Compound, System, Functional, Remark, Result
clean Ru(0001), "band of the antisymmetric deformation of CH3 bonded to N (the lower in wavenumber of 2 such; 2 modes per cell) at the reacting site after the step Hf(NMe2)4 → Hf(NMe2)3* + NMe2*, supercell cross-section 1.0 nm²", DFT-PBEsol, not checked against measurements; the product may have lower forms, IIR per cell (E ⊥ surface) 2.7 km/mol
clean Si(001)-2×1, "band of the scissor of SiH2 bonded to Ge and Si (one mode per cell) at the reacting site after the step Si2H6(g) → Si2H5* + H* (at neighbouring atoms of two dimers in one row (bare Si and bare Ge)), 2.4 nm² cell", rev-vdW-DF2, not checked against measurements; the product may have lower forms, IIR per cell (E ⊥ surface) 5.9 km/mol
(101) surface of α-cristobalite SiO2 with 4.9 Q³ silanols/nm², "band of the rock of CH3 bonded to N (the 2nd highest in wavenumber of 3 such; one mode per cell) at the reacting site after the step O-Hf(C5H5)(NMe2)2* → O-HfH(C5H5)(NMe2)* + MeN=CH2 (earlier: HfCp(NMe2)3 binds at O-H and loses NMe2 as HNMe2), supercell cross-section 1.6 nm²", DFT-PBEsol, not checked against measurements; the product may have lower forms, IIR per cell (E ⊥ surface) 0.0 km/mol
β-Si3N4(0001) with 6.0 NH2 and 6.0 NH per nm², "band of the antisymmetric Mo-F stretch of F bonded to Mo (2 modes per cell) at the reacting site after the step N-MoF5* + N2H4 → N-MoF4(NHNH2)* + HF (earlier: MoF6 binds at N-H and loses F as HF; one surface proton had also moved), 1.5 nm² cell", DFT-PBEsol, "not checked against measurements; the product may have lower forms; less sure, as it couples to atoms that were held; rough, from few k-points", "IIR per cell (in-plane, x + y) 380 km/mol"
"hydroxylated MgO(111), with 13.1 bridging OH per nm²", "band of the O-H stretch of hydrogen-bonded OH bonded to three Mg (2 modes per cell) at the reacting site after the step O-H* + MoO2Cl2 → O-MoO2Cl* + HCl, supercell cross-section 0.9 nm²", DFT-PBEsol, not checked against measurements; the product may have lower forms, IIR per cell (E ⊥ surface) 42 km/mol
"fluorinated bixbyite In2O3(111), with 10.1 F per nm²", "band of the In-F stretch of F bonded to In (one mode per cell), supercell cross-section 1.8 nm²", r²SCAN+rVV10, not checked against measurements; one of several forms of this termination; noisy force constants, IIR per cell (E ⊥ surface) 27 km/mol
"hydroxylated m-HfO2(-111) surface (OH coverage: 2.3 nm⁻² terminal, 2.3 nm⁻² bridging)", "band of the Hf-O stretch of OH bonded to two Hf (mixed with the skeletal bend at Hf bonded to two Cl and four O; one mode per cell) at the reacting site after the step O-HfCl3* + H2O → O-HfCl2(OH)* + HCl (earlier: HfCl4 binds at O-H and loses Cl as HCl), supercell cross-section 1.3 nm²", r²SCAN+rVV10, "not checked against measurements; the product may have lower forms; less sure, as it couples to atoms that were held", IIR per cell (E ⊥ surface) 15 km/mol
"H-covered Ge(001)-2×1, with its top layer of Si", "band of the Si-H stretch of SiH bonded to two Ge (one mode per cell) at the reacting site after the step H* + H* → H2(g) (with both atoms from the first of two neighbouring top atoms that aren't dimerised (SiH-H and SiH-H); each site atom also has an outer H), 2.6 nm² cell", DFT-PBEsol, "not checked against measurements; the product may have lower forms; rough, from few k-points", "IIR per cell (in-plane, x + y) 1.1 km/mol"
"Si0.5Ge0.5(100)-(2×1), with one H on each dimer atom", "band of the Si-H stretch of SiH bonded to three Ge (one mode per cell) at the reacting site after the step Si-H* + Hf(NMe2)4 → Si-Hf(NMe2)3* + HNMe2, 1.2 nm² cell", DFT-PBEsol, "not checked against measurements; one random arrangement of the alloy; the product may have lower forms; rough, from few k-points", "IIR per cell (in-plane, x + y) 36 km/mol"
hydroxylated w-ZnO(0001) with a bridging OH density of 5.6 nm⁻², "band of the antisymmetric Si-C stretch of CH3 bonded to Si (mixed with the rock of CH3 bonded to Si; one mode per cell) at the reacting site after the step O-H* + SiMe3(NMe2) → O-SiMe3* + HNMe2, supercell cross-section 1.1 nm²", r²SCAN+rVV10, not checked against measurements; the slab has an unscreened polarization field; the product may have lower forms, IIR per cell (E ⊥ surface) 0.4 km/mol
"hydroxylated tetragonal SrTiO3(001), SrO-ended, with 3.3 OH that bridge two Sr and 3.3 lattice OH per nm²", "band of the bend of OH bonded to two Sr (mixed with the skeletal bend at OH bonded to two Sr and Ti; 5 modes per cell), supercell cross-section 1.2 nm²", rev-vdW-DF2, not checked against measurements; the real surface's full reconstruction is left out, IIR per cell (E ⊥ surface) 0.0 km/mol
"AlN(10-10), with one NH2 on each top Al and one H on each top N", "band of the symmetric C-H stretch of CH3 bonded to C (3 modes per cell) at the reacting site after the step N-H* + Hf(NEtMe)4 → N-Hf(NEtMe)3* + HNEtMe, 0.9 nm² cell", rev-vdW-DF2, not checked against measurements; the product may have lower forms, IIR per cell (E ⊥ surface) 1.8 km/mol
"Co(0001), with a full layer of H in fcc hollows", "band of the in-plane vibration of H bonded to three Co (mixed with the up-and-down vibration of H bonded to three Co; the highest in wavenumber of 4 such; 6 modes per cell), supercell cross-section 0.8 nm²", DFT-PBEsol, not checked against measurements, IIR per cell (E ⊥ surface) 0.0 km/mol